formula; case; functional; remark; result
Zn_2 on clean TiN(100); most stable configuration found, no reaction with the surface; DFT (PBEsol); the same calculation in r2SCAN+rVV10 missed its lab check; "energy gain per atom on clustering of isolated adatoms (positive if clustering is favourable) 0.19 eV; energy required to detach a single atom from the cluster onto the bare surface as an isolated adatom 0.38 eV; E_form per atom (vs. bulk metal) 1.08 eV; energy released per atom on forming the adsorbed cluster from free gas-phase atoms (positive if exothermic) 0.51 eV"
a 3-atom Sb cluster on bare TaC(100); lowest form found, unreacted with the surface; DFT (PBEsol); the same calculation in r2SCAN+rVV10 missed its lab check; "energy gain per atom on clustering of isolated adatoms (positive if clustering is favourable) -0.22 eV; energy released per atom on forming the adsorbed cluster from free gas-phase atoms (positive if exothermic) 3.37 eV"
Nb_4/θ-TaN(0001) with 1 ML NH occupying the next N sites; most stable configuration found, no reaction with the surface; DFT (PBEsol); "the same calculation in r2SCAN+rVV10 missed its lab check; a larger cell may hold a lower, longer shape; rests on an intact structure that is metastable against reacting with the surface; an idealized termination"; "energy gain per atom on clustering of isolated adatoms (positive if clustering is favourable) -0.11 eV; energy required to detach a single atom from the cluster onto the bare surface as an isolated adatom 0.82 eV; E_form per atom (vs. bulk metal) 1.91 eV; reaction energy for dissociation into adsorbed fragments of 2 and 2 atoms 0.42 eV"
Zn_6/h-BN monolayer; most stable configuration found, no reaction with the surface; HSE06+D3(BJ)//r2SCAN+rVV10; "the same calculation in r2SCAN+rVV10 missed its lab check; a larger cell may hold a lower, longer shape"; "energy gain per atom on clustering of isolated adatoms (positive if clustering is favourable) 0.14 eV; energy released per atom on forming the adsorbed cluster from free gas-phase atoms (positive if exothermic) 0.37 eV; reaction energy for dissociation into adsorbed fragments of 4 and 2 atoms 0.24 eV"
W_5 on fully CH3-terminated Si(111) (one CH3 on each top Si atom); most stable configuration found, no reaction with the surface; DFT (PBEsol); "the same calculation in r2SCAN+rVV10 missed its lab check; the intact adatom is only metastable; rests on an intact structure that is metastable against reacting with the surface"; "energy gain per atom on clustering of isolated adatoms (positive if clustering is favourable) 4.86 eV; energy required to detach a single atom from the cluster onto the bare surface as an isolated adatom 7.18 eV"
In_6 on Mo(110)-(2×1)-O (0.5 ML, threefold hollow sites); most stable configuration found, no reaction with the surface; r2SCAN+rVV10; "this method missed its lab check; a larger cell may hold a lower, longer shape"; "energy gain per atom on clustering of isolated adatoms (positive if clustering is favourable) 0.12 eV; energy required to detach a single atom from the cluster onto the bare surface as an isolated adatom 0.24 eV; energy released per atom on forming the adsorbed cluster from free gas-phase atoms (positive if exothermic) 2.86 eV; reaction energy for dissociation into adsorbed fragments of 4 and 2 atoms 0.20 eV; reaction energy for dissociation into adsorbed fragments of 3 and 3 atoms 0.06 eV"
cluster of 6 Bi atoms on the clean β-Si3N4(0001) surface; most stable configuration found, no reaction with the surface; r2SCAN+rVV10; "this method missed its lab check; a larger cell may hold a lower, longer shape; the surface is metastable, as it has a lower form"; "energy gain per atom on clustering of isolated adatoms (positive if clustering is favourable) 0.77 eV; energy required to detach a single atom from the cluster onto the bare surface as an isolated adatom 1.40 eV; energy released per atom on forming the adsorbed cluster from free gas-phase atoms (positive if exothermic) 3.60 eV; reaction energy for dissociation into adsorbed fragments of 4 and 2 atoms 0.42 eV; reaction energy for dissociation into adsorbed fragments of 3 and 3 atoms 0.13 eV"
supported Sb_6 cluster on a single layer of MoTe2; most stable configuration found, no reaction with the surface; HSE06+D3(BJ)//r2SCAN+rVV10; the same calculation in r2SCAN+rVV10 missed its lab check; "energy gain per atom on clustering of isolated adatoms (positive if clustering is favourable) 1.89 eV; energy released per atom on forming the adsorbed cluster from free gas-phase atoms (positive if exothermic) 2.58 eV; reaction energy for dissociation into adsorbed fragments of 4 and 2 atoms 1.55 eV"
Nb_4 on clean Ge(100)-p(2×2) with buckled dimers; most stable configuration found, no reaction with the surface; r2SCAN+rVV10; "this method missed its lab check; may include a change of the surface itself; an atom lies within the surface; the flat form isn't level"; "energy gain per atom on clustering of isolated adatoms (positive if clustering is favourable) 0.31 eV; energy required to detach a single atom from the cluster onto the bare surface as an isolated adatom 1.21 eV"
4-atom Au nanocluster on bare Si-Co-Si-terminated CoSi2(111); most stable configuration found, no reaction with the surface; RPBE; the same calculation in r2SCAN+rVV10 missed its lab check; "energy gain per atom on clustering of isolated adatoms (positive if clustering is favourable) -0.28 eV; energy required to detach a single atom from the cluster onto the bare surface as an isolated adatom -0.20 eV; E_form per atom (vs. bulk metal) -0.18 eV; energy released per atom on forming the adsorbed cluster from free gas-phase atoms (positive if exothermic) 2.64 eV; reaction energy for dissociation into adsorbed fragments of 2 and 2 atoms -0.09 eV"
In_5 on clean InP(110); most stable configuration found, no reaction with the surface; r2SCAN+rVV10; "this method missed its lab check; the flat form isn't level"; "energy gain per atom on clustering of isolated adatoms (positive if clustering is favourable) 0.35 eV; energy required to detach a single atom from the cluster onto the bare surface as an isolated adatom 0.56 eV; energy released per atom on forming the adsorbed cluster from free gas-phase atoms (positive if exothermic) 2.47 eV; reaction energy for dissociation into adsorbed fragments of 3 and 2 atoms 0.78 eV"
adsorbed 6-atom W cluster on hydroxylated monoclinic-phase HfO2(-111) carrying 2.3 terminal and 2.3 bridging OH per nm²; most stable configuration found, no reaction with the surface; r2SCAN+rVV10; "this method missed its lab check; rests on an intact structure that is metastable against reacting with the surface; a lower structure may have been missed"; "energy gain per atom on clustering of isolated adatoms (positive if clustering is favourable) 2.94 eV; energy required to detach a single atom from the cluster onto the bare surface as an isolated adatom 3.80 eV; E_form per atom (vs. bulk metal) 3.04 eV; energy released per atom on forming the adsorbed cluster from free gas-phase atoms (positive if exothermic) 5.31 eV; reaction energy for dissociation into adsorbed fragments of 4 and 2 atoms 5.08 eV; reaction energy for dissociation into adsorbed fragments of 3 and 3 atoms 5.52 eV"
Cu_2 cluster on α-cristobalite SiO2(101) with 4.9 single silanols per nm²; most stable configuration found, no reaction with the surface; r2SCAN+rVV10; "this method missed its lab check; the intact adatom is only metastable"; "energy gain per atom on clustering of isolated adatoms (positive if clustering is favourable) 1.08 eV; energy required to detach a single atom from the cluster onto the bare surface as an isolated adatom 2.17 eV"
3-atom rhenium cluster supported on hydroxylated α-Al2O3(0001) bearing 15.3 bridging OH per square nanometre; most stable configuration found, no reaction with the surface; DFT (PBEsol); the same calculation in r2SCAN+rVV10 missed its lab check; "energy gain per atom on clustering of isolated adatoms (positive if clustering is favourable) 3.27 eV; E_form per atom (vs. bulk metal) 4.85 eV; energy released per atom on forming the adsorbed cluster from free gas-phase atoms (positive if exothermic) 3.94 eV"
Zn_6 on Ru(0001) with 1 ML of H in fcc hollows; most stable configuration found, no reaction with the surface; r2SCAN+rVV10; "this method missed its lab check; a larger cell may hold a lower, longer shape; rests on an intact structure that is metastable against reacting with the surface"; "energy gain per atom on clustering of isolated adatoms (positive if clustering is favourable) 0.57 eV; energy required to detach a single atom from the cluster onto the bare surface as an isolated adatom 0.70 eV; E_form per atom (vs. bulk metal) 0.41 eV; energy released per atom on forming the adsorbed cluster from free gas-phase atoms (positive if exothermic) 1.27 eV; reaction energy for dissociation into adsorbed fragments of 4 and 2 atoms 0.69 eV; reaction energy for dissociation into adsorbed fragments of 3 and 3 atoms 0.56 eV"
5-atom bismuth cluster on the (111) surface of rhodium; most stable configuration found, no reaction with the surface; r2SCAN+rVV10; "this method missed its lab check; a larger cell may hold a lower, longer shape; the program warned about an electronic state; the slab's magnetism may be an artefact"; "energy gain per atom on clustering of isolated adatoms (positive if clustering is favourable) -0.05 eV; energy required to detach a single atom from the cluster onto the bare surface as an isolated adatom -0.18 eV; energy released per atom on forming the adsorbed cluster from free gas-phase atoms (positive if exothermic) 4.29 eV"